Calculated properties

SiB2O5 (P1); r2SCAN meta-GGA; formation energy -2.69 eV per atom